crystal  system  functional  remark  computed mean energy of the majority-spin N p level in the gap (above the valence band edge) [eV]  computed bottom of the majority-spin N p level in the gap (above the valence band edge) [eV]  computed top of the majority-spin N p level in the gap (above the valence band edge) [eV]  filling of the majority-spin N p level in the gap [%]  share on N of the majority-spin N p level in the gap [%]
3C-SiC (F-43m) with N on 6.25% of the Si sites (3.0×10²¹ cm⁻³)  periodic array of neutral dopants, at the undoped r2SCAN lattice, site symmetry 3m, no spin-orbit coupling  TASK on r2SCAN geometries  not checked against measurements; the valence band edge is ill-defined  1.14  0.86  1.41  100  34
heavily nitrogen-doped 4H-SiC (P6_3mc) with 1.56% silicon-site substitution (7.6×10²⁰ cm⁻³)  r2SCAN cell dimensions of the dopant-free crystal, periodic neutral dopants, k site 4-fold coordinated by C, local point group m, spin-orbit effects excluded  TASK on r2SCAN geometries  not checked against measurements; another form is close in energy, and other methods may prefer it  0.94  0.80  1.00  100  34